[r2SCAN meta-GGA] strontium actinium indium oxide (SrAcInO₄) in I4mm: hole eff. mass (directional harmonic avg.) = 0.713 m_0
[DFT (PBEsol)] barium gallium indium sulfide (BaGaInS₄) in P4/nbm: hole eff. mass (directional harmonic avg.) = 1.174 m_0, Hill-averaged shear modulus GH = 18.11 GPa, VRH Young's modulus = 45.83 GPa, stiffness matrix element C11 = 55.43 GPa, stiffness matrix element C12 = 14.86 GPa
[r2SCAN meta-GGA] Na₂HOCl in P2₁/m (remark: doubtful): hole eff. mass (directional harmonic avg.) = 2.243 m_0
[HSE06 hybrid DFT] Zn4SSe2Te in Pmm2 (remark: doubtful): hole eff. mass (directional harmonic avg.) = 0.443 m_0
[LDA (VWN)] cesium strontium fluoride (Cs₂SrF₄) in I4/mmm (remark: doubtful): hole eff. mass (directional harmonic avg.) = 4.390 m_0
[WC] InAl₅As₃P₃ in P3m1: hole eff. mass (directional harmonic avg.) = 0.270 m_0
[r2SCAN meta-GGA] KTlInNbTe₄ in I222 (remark: doubtful): hole eff. mass (directional harmonic avg.) = 0.486 m_0
[TASK] Cd₂Zn₄SOTe₄ in C2: hole eff. mass (directional harmonic avg.) = 0.315 m_0
[r²SCAN+rVV10] HfPbGe₂O₈ in Pmmm: hole eff. mass (directional harmonic avg.) = 1.598 m_0
[mBJ] bismuth gallium oxide (BiGaO₃) in Cm: hole eff. mass (directional harmonic avg.) = 1.173 m_0
[DFT (PBEsol)] Li₂IBr in I4̄2d: hole eff. mass (directional harmonic avg.) = 1.298 m_0, Hill-averaged shear modulus GH = 5.46 GPa, VRH Young's modulus = 14.90 GPa, stiffness matrix element C11 = 22.16 GPa, stiffness matrix element C12 = 16.29 GPa, stiffness matrix element C13 = 16.33 GPa
[DFT (PBEsol)] strontium tin sulfide (SrSnS₂) in Cm (remark: doubtful: the gap is so narrow that the bands may be inverted): hole eff. mass (directional harmonic avg.) = 0.100 m_0
[DFT (PBEsol)] TlSbBr₆ in C2/m (remark: doubtful): hole eff. mass (directional harmonic avg.) = 0.985 m_0
[LAK] lead magnesium hydride (PbMg₂H₆) in P4/mmm (remark: doubtful): hole eff. mass (directional harmonic avg.) = 1.082 m_0
[HSE06 hybrid DFT] Pb₂Zn₂STe₂Se in Pm (remark: doubtful): hole eff. mass (directional harmonic avg.) = 0.628 m_0
[rVV10] Zr₂TiS₃H₃Br₃ in Cm: hole eff. mass (directional harmonic avg.) = 1.230 m_0, Hill-averaged shear modulus GH = 24.71 GPa, VRH Young's modulus = 63.01 GPa, highest Gamma-point phonon wavenumber of the calculated cell = 1268 cm-1, ΔE_mix vs. R3m ZrSHBr and R3m TiSHBr = 11.24 meV atom⁻¹, Poisson's ratio (Hill) = 0.275
[DFT-LDA] Be4Se3O in P-43m: hole eff. mass (directional harmonic avg.) = 0.471 m_0
[HLE17] magnesium cadmium zinc selenide (Mg₂CdZn₃Se₆) in P3m1: hole eff. mass (directional harmonic avg.) = 0.642 m_0
[r²SCAN+rVV10] SnPbTi2O6 in I4mm: hole eff. mass (directional harmonic avg.) = 0.637 m_0
[OFR2] LuInB₂O₆ in R3̄: hole eff. mass (directional harmonic avg.) = 1.512 m_0
[MGGAC] Ag₂Al₂S₃Se in C2 (remark: doubtful): hole eff. mass (directional harmonic avg.) = 1.284 m_0
[mBEEF] In₄GeP₂S in I4̄2m: hole eff. mass (directional harmonic avg.) = 0.161 m_0
[TASK] Zn₄Se₃Te in Cm: hole eff. mass (directional harmonic avg.) = 0.385 m_0
[r2SCAN meta-GGA] SrCa₂PbTe₃Se in Pm (remark: doubtful): hole eff. mass (directional harmonic avg.) = 0.632 m_0